formula & space group & system & functional & remark & result \\
\hline
anatase TiO$_2$(001) surface hydroxylated with 4.7 singly coordinated (terminal) OH per nm² & - & reaction OH* + CF3COOH → O2CCF3* + H2O (surface group's replacement), slab model with a 1.28 nm² lateral cell & r2SCAN+rVV10 & the saddle covers only a later part of the step & net Bader charge of the reacting Ti atom at the saddle point 2.31 e; net Bader charge of the reacting H atom at the saddle point 0.64 e \\
the gas-phase ligand exchange GeH4 + AlCl3 → GeH3Cl + AlHCl2 & - & - & PW6B95-D3(BJ)//ωB97X-D3(BJ) & not checked against measurements; the saddle lies below the separated products & activation enthalpy at 298 K relative to the separated reactants on the singlet surface 70.2 kJ mol⁻¹ \\
Al(CH$_3$CH(CH$_2$)CH$_3$)(CH$_2$CHCH$_2$) adsorbate on NiAl(110) with mixed Al/Ni termination & - & - & r2SCAN+rVV10//rev-vdW-DF2 & the same calculation in rev-vdW-DF2 missed its lab check & formation energy w.r.t. Al(s) + CH$_4$(g) + H$_2$(g) 4.84 eV \\
In-Ga-Zn oxide (amorphous, 1:3:2 metal atomic ratio) & - & O atom (bonded to 1 In and 2 Ga; 2.87 Å from the defect) at an O vacancy holding two H (charge +2; as one H on metal and a hydroxyl; the missing O was bonded to 2 Ga and 1 Zn; nearest metals Ga at 1.7 Å, Zn at 1.9 Å, Ga at 2.5 Å, Ga at 3.1 Å and In at 3.5 Å) & r²SCAN & not checked against measurements; a learned potential made the glass; without the cell's charged background, about 0.2 eV higher per unit of positive charge; with the core hole its sign may differ & initial-state ΔBE(O 1s) vs. the O mean in the defect-free film 0.50 eV; O 1s binding energy shift in the initial-state approximation, relative to the same atom without the defect 0.35 eV \\
second intermediate in the aqueous oxidation of the Si-Si bond of SiH2-SiH2 in the ring SiH2(SiH2)3 (a cluster model of amorphous silicon) by HO2⁻ & - & 3 further explicit waters, etchant at 1 mol/L, multistep oxidation; at this point: with the bond broken and nothing in its place & ωB97M-V/SMD//B3LYP-D4 & - & IAO-derived charge of the silicon center -0.36 e; IAO partial charge of the leaving silicon atom 0.81 e \\
Zn at the (10-12)[1-210] symmetric tilt grain boundary in hcp Ru & - & substituting for Ru, 1.46 solute atoms per nm² & r²SCAN & - & d$_{min}$(Zn-Ru) 2.54 Å; net atomic charge of the Zn solute from Bader analysis 0.28 e; extra boundary-normal displacement of the grains compared with the clean boundary (positive = expansion) -0.03 Å \\
H transfer from NH$_3$* to Me-amd* to form HMe-amd* and NH$_2$* on Rh(111) & - & HMe-amd: N,N'-dimethylacetamidine, Me-amd: N,N'-dimethylacetamidinate & harmonic transition-state theory on rev-vdW-DF2 & this method missed its lab check on barriers & common logarithm of the rate constant of the forward reaction in s⁻¹ per site, at 200 °C and unit coverages 4.6; common logarithm of the rate constant of the forward reaction in s⁻¹ per site, at 300 °C and unit coverages 5.6; common logarithm of the rate constant of the forward reaction in s⁻¹ per site, at 400 °C and unit coverages 6.3; common logarithm of the rate constant of the back reaction in s⁻¹ per site, at 300 °C and unit coverages 9.8 \\
PdBe$_5$ intermetallic & F$\bar{4}$3m & r2SCAN-optimized geometry & HSE06 & - & specific Sharvin conductance, (001) plane 0.296 ×10¹⁵ S/m²; specific Sharvin conductance, (110) plane 0.287 ×10¹⁵ S/m²; specific Sharvin conductance, (111) plane 0.285 ×10¹⁵ S/m² \\
the second transition state in the aqueous cleavage of the Si-Si bond of Si(SiH3)2(OH)-SiH3 (a cluster model of silicon) by HF & - & 4 further explicit waters, etchant at 1 mol/L, associative path; at this point: Si-Si breaks & ωB97M-V/SMD//B3LYP-D4 & - & bond order (Wiberg) of the Si–Si linkage to the departing fragment 0.15; IAO-derived charge of the silicon center 1.07 e; IAO partial charge of the leaving silicon atom -0.24 e \\
CH2CHCHCH2 adsorbed on Al-terminated θ-CuAl2(001) & - & - & rev-vdW-DF2 & - & adsorption-induced change in zero-point energy -0.02 eV; net QTAIM charge on the adsorbate -2.56 e; change in work function due to adsorption of one adsorbate per 1.46 nm² 0.10 eV; highest harmonic vibrational frequency of the adsorbate 2938 1/cm \\
copper on Ru sites in the RuAl(110) / Ti-terminated TiN(111) coincidence interface & - & A = 1.64 nm² per solute, coincidence lattice of 13:21 surface meshes, azimuthal rotation 11.3°, TiN strained by 1.7% and -1.2% & r²SCAN & not checked against measurements; an idealized interface, with no sites tried inside the TiN; the conductor would break within itself first & substitutional-solute segregation energy to the RuAl fracture surface from bulk RuAl (negative for favorable segregation) -0.52 eV \\
O diffusion away from the bulk at the Si-terminated TaSi$_2$(10$\bar{1}$2) surface & - & areal density 1.0 O atoms/nm², from the strongest binding site no more than 2.15 Å below the surface to the strongest one on it & rev-vdW-DF2 + harmonic transition-state theory & not checked against measurements; a lower route may have been missed & decadic logarithm of the 200 °C rate coefficient in s⁻¹ 4.5; decadic logarithm of the 300 °C rate coefficient in s⁻¹ 6.0; decadic logarithm of the 400 °C rate coefficient in s⁻¹ 7.0 \\
clean bixbyite Sc$_2$O$_3$(111) & - & reaction Sc* + 3 Hacac(g) → Sc vacancy holding 3 H + Sc(acac)3(g) at a top Sc atom (originally bonded to 5 O), periodic surface cell, 1.67 nm² in area & ωB97M-V//r2SCAN+rVV10 & r2SCAN+rVV10 missed its lab check on which materials etch; the last uptake includes an O atom's return to its site & overall ΔE per removed atom -1.60 eV \\
isolated neutral He–La atom pair & - & lowest state found, impact parameter b = 0, vs. E$_{cm}$ & scalar-relativistic MP2 & not checked against measurements & classical turning point at 1000 eV 0.2954 Å; classical turning point at 3000 eV 0.1727 Å \\
clean copper (111) surface & - & reaction Si(nBu)(OH)3 → Si(nBu)(OH)2* + OH* (Si(nBu)(OH)3 = butyltrihydroxysilane), A = 0.88 nm², P = 10 Pa & transition-state theory on r2SCAN+rVV10 & this method missed its lab check on sticking probabilities; crowded by its periodic images; with estimated vibrations & log10(ν / s⁻¹) of the reaction out of the adsorbed state at 250 °C 12.4; decadic logarithm of the rate coefficient in s⁻¹ for reaction out of the adsorbed state at 250 °C 1.2 \\
wurtzite GaN & - & germanium incorporated on the nitrogen sublattice, net spin moment: 2 μB for charge +3, 3 μB for charge +2 & HSE06 + one-dimensional multiphonon theory & one charge is never the lowest (negative U); the same atoms are lower as another defect; the spin is unsure; a lower electronic state was found; the carrier changes its orbital on the way; one vibration describes it poorly; from an extrapolated curve; other routes probably dominate; depends on where the coupling is taken; such values missed their lab check badly, and real capture can be far faster & direct non-radiative multiphonon capture cross-section for electrons at 300 K, defect initially in charge state +3 6e-15 cm²; direct non-radiative multiphonon capture cross-section for electrons at 150 K, defect initially in charge state +3 4.9e-15 cm²; direct non-radiative multiphonon capture cross-section for electrons at 450 K, defect initially in charge state +3 8.4e-15 cm²; electron trapping coefficient at 300 K via direct multiphonon emission, trap charge state +3 prior to capture 1.6e-07 cm³/s; thermal activation energy of σ$_n$ near 300 K, electron capture at q = +3 0.02 eV \\
atomic O adsorbed on Si-terminated C49-TiSi2(021) (axes a < c < b) & - & - & rev-vdW-DF2 & - & net QTAIM charge on the adsorbate -1.43 e; change in work function due to adsorption of one adsorbate per 1.36 nm² 0.03 eV; highest harmonic vibrational frequency of the adsorbate 593 1/cm \\
the gas-phase dissociative ionization e⁻ + In(dmae) → In⁺ + dmae + 2 e⁻ & - & dmae: 2-dimethylaminoethoxo & ωB97M-V//ωB97X-D3(BJ) & not checked against measurements & thermodynamic threshold energy at 0 K 9.55 eV \\
Si(100)-(2×1), with one H on each dimer atom, then modified (H replaced by F: 0.8 per nm²) & - & recoil ejection of F from the surface, kick along the outward normal to the F atom, which has 1 F-Si bond to the surface and is outermost, 1.18 nm² cell at 0 K & r²SCAN & this method missed its lab check on differences between elements' cohesive energies & energy cost of removing a neutral fluorine atom with all atomic positions fixed 5.82 eV \\
H interstitial in amorphous Ga-Zn-O (Ga:Zn = 2:1) & - & defect charge state 0, H environment: 3 bonded Zn (1.74, 1.79, 2.07 Å), nearest O (2.46 Å) & r²SCAN & a learned potential made the glass & H Bader charge -0.32 e \\
β-Si$_3$N$_4$ & - & interstitial potassium & HSE06 & this charge state isn't settled & closest potassium–nitrogen distance, charge state -1 2.49 Å \\
Σ9 (221)[1-10] symmetric tilt grain boundary in rock-salt TaC & - & - & PBEsol + Landauer transport & the same calculation in r2SCAN missed its lab check on pure metals' clean boundaries & area-normalized resistance 1.33 fΩ m²; mean electron reflectance 59.8 %; area-normalised Landauer conductance, G/A 0.4495 ×10¹⁵ S/m² \\
zinc-blende GaP & F$\bar{4}$3m & phosphorus–gallium divacancy, charge +1, spin 1/2, about Cs symmetry, nucleus: P with 3 Ga at 2.35 Å, with the most spin & HSE06 & the isotropic part lacks core polarization & ³¹P principal hyperfine coupling constant (smallest in magnitude) 259 MHz; median-magnitude eigenvalue of A(³¹P) 262 MHz; strongest principal phosphorus-31 hyperfine coupling 866 MHz \\
wurtzite ZnO & - & oxygen monovacancy, charge +1, spin 1/2, about C3v symmetry, nucleus: Zn with 4 O at 1.96 to 1.97 Å, 3.25 Å from the atom with the most spin & r2SCAN on HSE06 geometries & this charge is never the stable one & quadrupole coupling constant of ⁶⁷Zn -1.22 MHz; spin density integrated over the atom's Voronoi cell 0.002 electrons \\